Simulation summary

At the r2SCAN level, InTlCl6 in R-3 shows a bulk modulus K of 28 GPa.